{"formula": "cubic PtAl2", "sg": "Fm-3m", "case": "Ir diffusion via vacancies, on Al's site, paired with a vacancy of Al", "xc": "DFT-r2SCAN", "QB(Ir, TS) from Bader charge analysis [e]": -2.17, "m_Ir at the TS [μB]": 0, "V_rel (saddle point) [Å^3]": -12.6, "shortest Ir–Al separation in the transition-state geometry [Å]": 2.41, "shortest Ir–Pt separation in the transition-state geometry [Å]": 2.87}
{"formula": "amorphous In-Ga-Zn-O (In:Ga:Zn = 1:3:6)", "case": "O atom (bonded to 2 Ga and 2 Zn at 1.87 to 2.13 Å), defect-free, quenched sample 6", "xc": "r²SCAN with semicore states", "remark": "such values missed their lab check; a learned potential made the glass", "oxygen-17 quadrupolar coupling C_Q [MHz]": 4.51}
{"formula": "non-crystalline SiO2 bearing 4.1 surface OH groups per nm²", "case": "reaction O-H* + O-Ga(OH)2* → (O)2Ga(OH)* + H2O (condensation; following O-H* + GaMe3 → O-GaMe2* + CH4 and then O-GaMe2* + H2O → O-GaMe(OH)* + CH4 and then O-GaMe(OH)* + H2O → O-Ga(OH)2* + CH4; the grafted Ga is bonded to one O and one OH of the surface), 1.45 nm² cell", "xc": "r²SCAN+rVV10", "remark": "one patch of a glass that a learned potential made", "highest occupied orbital energy E_HOMO of the unreacted slab (vacuum level at zero) [eV]": -7.64, "vacuum-referenced LUMO level of the slab prior to the reaction [eV]": -1.74, "out-of-plane dipole moment change per cell from the starting surface to the transition state (outward positive) [e Å]": 0.00}
{"formula": "initially unpassivated rhodium (100) surface with chlorine adsorbed to an areal density of 13.9 atoms/nm²", "case": "1.15 nm² cell", "xc": "rev-vdW-DF2//r²SCAN+rVV10", "remark": "a rebuilt layer, which a real surface needn't reach; r2SCAN+rVV10 missed its lab check on level shifts; r2SCAN+rVV10's magnetism here may be an artefact", "vacuum level relative to the Fermi level [eV]": 6.80, "change in work function from the unmodified surface [eV]": 1.43}
{"formula": "tetragonal MoSi2", "sg": "I4/mmm", "case": "cleavage along a (001) plane doped with W at Mo sites, C11b structure, 2.44 W per nm² or 1 per 4 primitive cells of the plane, neutral cell, cut between atomic planes 1.33 Å apart, with Si outermost on both sides, with W on the relaxed surface after cleaving", "xc": "DFT-r2SCAN", "E_vac − EF (of the face with W) [eV]": 4.59}
{"formula": "non-crystalline SiOCN with 11 atom % H (represented by Si40O40N18C10H14)", "case": "reaction Si-O + CH3OH → Si-OCH3 + H-O of one molecule with one Si-O bond, at one 1.6 Å bond picked as typical, with the attacked Si bonded to 3 O and 1 C, and the leaving O to 2 Si at an angle of 120° to the bond", "xc": "r²SCAN+rVV10", "remark": "the glass is a bond-switching model; rough, as the saddle's unstable mode wasn't resolved; the attacked bond doesn't fully break; a higher saddle may lie on the way", "zero-point vibrational energy (ZPVE) correction to the saddle-point energy relative to the free molecule and the gas-free glass [eV]": 0.04}
{"formula": "Dy2O3", "sg": "Ia-3", "case": "interstitial Fe", "xc": "r²SCAN with HSE06 band edges", "remark": "a lower state may be missing", "q_min (lowest stable charge state) [e]": -1}
{"formula": "Zr(cyclo[C(CH2)CHCHCHCH])(CH3O)(MeCp)(CH3) adsorbed on Si-terminated ZrSi2(021) (axes c < a < b)", "xc": "rev-vdW-DF2", "C–O bond length in the adsorbate [Å]": 1.40}
{"formula": "monoclinic Ga2O3", "case": "complex of Ga-site Al and Ga-site Zn, charge +1, spin 1, on the Ga site with 4 O at a mean 1.84 Å and the Ga site with 6 O at a mean 2.00 Å, about C1 symmetry, nucleus: Al with 6 O at 1.87 to 1.99 Å, part of the defect, 1.97 Å from the atom with the most spin", "xc": "PBEsol on HSE06 geometries", "²⁷Al quadrupolar coupling constant [MHz]": 2.79, "integrated spin magnetization in the atom's Voronoi volume [electrons]": -0.004}
{"formula": "interfacial N dangling bond backed by three Ga, with F added, in SiO2 on the polar faces of Al0.25Ga0.75N", "case": "1.1 Å into the Al0.25Ga0.75N from interface 2, the N face, (000-1), of Al0.25Ga0.75N against SiO2", "xc": "TASK", "remark": "one site in one model; a metastable level in HSE06; a lower structure may be missing; the carrier is trapped on other atoms nearby; the same calculation in HSE06 missed its lab check", "(+1/0) charge transition level above the VBM of Al0.25Ga0.75N [eV]": 0.27}
{"formula": "Al2La", "sg": "Fd-3m", "case": "randomly placed Al vacancies, 5.9 per 100 lattice sites, or 9% of the Al sites", "xc": "LDA on PBEsol geometries", "N(EF) [states/(eV atom)]": 0.58}
{"formula": "one NH3 molecule on a free-standing h-BN monolayer with a pore of four hexagons fused like pyrene (16 atoms removed), each of the 10 pore-edge atoms saturated by one H", "case": "the relaxed defect's two sides differ, and one is called the upper, in its physisorption well on the way out below", "xc": "r²SCAN+rVV10", "largest N-H bond length in the molecule [Å]": 1.017, "largest atomic shift in the 2D host lattice [Å]": 0.40, "total spin moment Ms [μB]": 0.00}
{"formula": "InGaZnO4 (amorphous, low density, 4.75 g/cm³)", "case": "In atom (bonded to 5 O; 2.79 Å from the defect) at two interstitial H from a split H2 (charge 0; as one H on metal and a hydroxyl; the metals nearest to either H are In at 1.7 Å, Zn at 2.4 Å, Zn at 2.4 Å, In at 2.8 Å and Zn at 3.4 Å)", "xc": "HSE06 on r²SCAN geometries", "remark": "such values missed their lab check, which had only other elements; a learned potential made the glass; the structure isn't a minimum in HSE06", "¹¹⁵In NQCC (C_Q) [MHz]": -256}
{"formula": "intermediate of the gas-phase ligand exchange AlH(CH3CH(CH3)O)(CH3) + AlH3 → AlH2(CH3CH(CH3)O) + AlH2(CH3)", "case": "singlet, with both the old and the new bonds", "xc": "ωB97M-V//ωB97X-D3(BJ)", "remark": "not checked against measurements", "relative enthalpy ΔH at 298 K (isolated reactants taken as zero) [kJ mol⁻¹]": -98.7}
{"formula": "a-HfO2/a-SiO2 interface with a nearby oxygen vacancy", "case": "0.8 Å into the amorphous SiO2 from interface 1", "xc": "DFT-r2SCAN", "remark": "one site in one model; one charge is only metastable; the same calculation in HSE06 missed its lab check", "defect level (0/-1) above EV of a-HfO2 [eV]": 5.66}
{"formula": "clean GaAs(110) surface", "case": "etch step *GaBr + Br2(g) → *GaBr-Br + Br (on 1 As), where Br is shared with Ga (Br2 splitting its Br-Br bond; once the site has reacted with 1 Br2), 1.35 nm² cell", "xc": "r²SCAN+rVV10", "remark": "its k-points omit Γ, so the gap may be too wide", "calculated initial thin-slab band gap including surface states [eV]": 1.69, "calculated thin-slab energy gap with the products still on the surface, taking surface states into account [eV]": 1.56}
{"formula": "SiH2I2* → SiH2I* + I* on the Si-terminated NiSi2(111) surface with 5.2 CH2CHCH2/nm² preadsorbed", "case": "1.15 nm² cell", "xc": "harmonic transition-state theory on RPBE//rev-vdW-DF2", "remark": "the surface itself rearranges; the layer has a lower arrangement that the search missed; the barrier may be too high, as the path starts above the reactants' lowest state; the layer rearranges into a higher form than its reference, and a lower one may exist; the search may have missed a lower arrangement of the layer; only an estimate, as no saddle converged", "log10 of the reverse rate coefficient in s⁻¹ per surface site at 300 °C, for unit coverages of the reacting species": -1.6}
{"formula": "reaction Hf(cyclo[CCHCHCHCH])(CH3)2(Cp)* → Hf(CH3)2(Cp)* + cyclo[CCHCHCHCH]* on Si-terminated HfSi(210) (axes b < c < a)", "xc": "rev-vdW-DF2", "remark": "this method puts whole depositions too far uphill; an adsorbate's ring lies on the surface, and has nearly left its metal", "reaction energy E_rxn, non-interacting separate adsorbates [eV]": -0.68}
{"formula": "AlN (P63mc) with Y on 2.78% of the Al sites (1.3×10²¹ cm⁻³)", "case": "periodic array of neutral dopants, at the undoped r2SCAN lattice, no spin-orbit coupling", "xc": "HSE06 on r²SCAN geometries", "remark": "this method missed its lab check; other states lie between the host-like edges", "calculated doped-minus-undoped band gap difference using the host-like band edges [eV]": 0.006}
{"formula": "aqueous Hf-O scission with HF2⁻ as the etching species (Hf(OH)3-OHf(OH)3 cluster for HfO2)", "case": "6 further explicit waters, etchant at 1 mol/L, a path on which the metal first binds the new group", "xc": "LC-ωPBE-D3(BJ)/SMD//B3LYP-D4", "remark": "this method missed its lab check; includes the metal's uptake of water; the metal may hold too few waters; forms with a further bridge, which can be much lower, were left out", "relative Gibbs energy of the pre-reactive complex (25 °C, separated reactants as zero) [kJ mol⁻¹]": -132.9, "free energy of the Hf–F bond-forming transition state TS1 relative to the isolated reactants at 25 °C [kJ mol⁻¹]": -96.6, "ΔG(INT1) at 25 °C relative to separated reactants (scissile bond intact, incoming non-water ligand coordinated to the metal) [kJ mol⁻¹]": -154.2, "Gibbs free energy change ΔG on going from the separated reactants to the second TS (Hf–F bond formation) at 25 °C [kJ mol⁻¹]": -128.7, "relative Gibbs energy ΔG of INT2 (bond uncleaved, incoming non-water group bound to the metal, 25 °C, separated reactants as zero) [kJ mol⁻¹]": -189.4, "TS3 free energy vs. free reactants (Hf-O bond rupture, 25 °C) [kJ mol⁻¹]": -131.9}
{"formula": "Mg at the Σ5 (310)[001] symmetric tilt grain boundary in fcc Ir", "case": "1.07 solute atoms per nm²", "xc": "DFT-r2SCAN", "remark": "this method missed its lab check", "segregation energy at the most stable site, relative to the most stable site in bulk Ir (negative = bound) [eV]": -0.62}
{"formula": "bare β-Si3N4(0001)", "case": "C atom (bonded to 2 O, and to N of the surface) of intact adsorbed CO2, coverage 0.67 per nm²", "xc": "r²SCAN on r²SCAN+rVV10 geometries", "remark": "the surface is metastable, as it has a lower form", "ground-state Bader charge of C [e]": 2.09}
{"formula": "Br-doped CdTe (F-43m, 4.5×10²⁰ cm⁻³, 3.12% of Te sites substituted)", "case": "periodic array of neutral dopants, at the undoped r2SCAN+rVV10 lattice, no spin-orbit coupling", "xc": "HSE06 on r²SCAN geometries", "remark": "not checked against measurements", "folding-corrected band slope dE/dk at the Fermi surface relative to the undoped band's": 0.97, "Fermi-surface spectral weight of the unfolded band [%]": 86, "Br contribution to the band at the Fermi level [%]": 2.7, "host band weight on the substitution site before doping (at the Fermi surface) [%]": 1.7}
{"formula": "reactant complex of the gas-phase abstraction Ni(EtCp)2 + F → Ni(cyclo[C(CHCH3)CHCHCHCH])(EtCp) + HF", "case": "doublet", "xc": "PBE0-D3(BJ)//ωB97X-D3(BJ)", "remark": "not checked against measurements", "relative enthalpy ΔH at 298 K (isolated reactants taken as zero) [kJ mol⁻¹]": -210.0}